barium praseodymium titanium oxide (BaPr2Ti3O10) (Cmcm) | HSE06 hybrid DFT (remark: 4f levels left out) | calculated energy band gap: 3.52 eV